DFT results

r2SCAN predicts that AsFeSb (Pmn21, orthorhombic) has a theoretical band gap of 0.00 eV.
r2SCAN+rVV10 predicts that AlAsO6Zn2 (Pmn21, orthorhombic) has a theoretical least direct gap of 2.57 eV.
r2SCAN gives a (1-10)-oriented CrN9Ta17 surface (P1, triclinic) a surface energy of 2.85 J/m2.
r2SCAN predicts that In2N5NbZn2 (P21, monoclinic) has a density of 6.35 g/cm³ and an energy above competing phases of 11 meV/atom.
r2SCAN predicts that CTa3 (P21/m, monoclinic) has a volume of 15.1 Å³/atom.
r2SCAN+U predicts that CuFeO3Sr (P4/nmm, tetragonal) has a volume of 13.1 Å³/atom.
r2SCAN gives the (102) surface of Be3SiB2 (P42/nmc) a work function of 4.03 eV.
r2SCAN predicts that FeGeNi (Pnma, orthorhombic) (no spin) has a volume of 11.4 Å³/atom.
r2SCAN predicts that CS2V3 (R-3m, rhombohedral) has a formation energy of -0.94 eV/atom.
r2SCAN predicts that Ca2CuO3 (Immm, orthorhombic) has a largest atomic moment of 0.48 μB, a magnetisation of 0.00 T and a lead of parallel spins over the best other order of -84 meV per magnetic atom. Experiment gives it an ordered moment of 0.1 μB (for Cu, approximate value).
r2SCAN+U gives BNiO4Y (Pnma, orthorhombic) a magnetic moment of 0.00 μB/atom.
r2SCAN gives higher manganese silicide Mn4Si7 (no spin) a formation energy of -0.24 eV/atom. Measurements on Mn4Si7 (tetragonal, P-4c2) find a formation enthalpy of -73.7 kcal/mol, or -0.291 eV/atom (298 K).
r2SCAN+rVV10 gives B3S6Sc (P-31c, trigonal) a formation energy of -0.83 eV/atom.
PBEsol gives CaSc2Si2 (Cmce, orthorhombic) a formation energy of -0.69 eV/atom.
r2SCAN predicts that BaO5Sb2Zn (P-1, triclinic) has a magnetic moment of 0.00 μB/atom.
r2SCAN+U predicts that Mg3O4Ti (P-3m1, trigonal) (remark: the magnetic order is undecided) has a magnetic moment of 0.08 μB/atom.
r2SCAN predicts that Co4Ni4Pd (I4/mmm) has a largest atomic moment of 1.99 μB, a magnetisation of 1.24 T, a size of the spin polarisation at Fermi level of 74 % and a lead of parallel spins over the best other order of 7 meV per magnetic atom.
G0W0 from r2SCAN predicts that CaF12Si2Sr (P-42m, tetragonal) has a theoretical excess of the least direct gap over the band gap by G0W0, before the exciton of 0.00 eV.
r2SCAN+U gives AsCs4F15Mn3 (Cmcm, orthorhombic) a magnetic moment of 0.00 μB/atom.
r2SCAN predicts that Y3MoN5 (Pbcn) has a density of 5.25 g/cm³, an energy above competing phases of 8 meV/atom and a cohesive energy of 6.14 eV/atom.
r2SCAN gives MoNiO6Ti (Pbcn, orthorhombic) a largest atomic moment of 1.60 μB, a magnetisation of 0.00 T and a lead of parallel spins over the best other order of -11 meV per magnetic atom.
r2SCAN predicts that AlFe7 (C2/m, monoclinic) has a bulk modulus of 167 GPa.
diffusion Monte Carlo on cohesion (with LDA's fixed nodes) gives BaI2 (Fm-3m, cubic) a cohesive energy by diffusion Monte Carlo of 3.69 eV per atom. Experiment gives BaI2 (Pnma) a cohesive energy of 236.3 kcal/mol.
r2SCAN gives Co4GeSi3 (R3, rhombohedral) a magnetic moment of 0.00 μB/atom.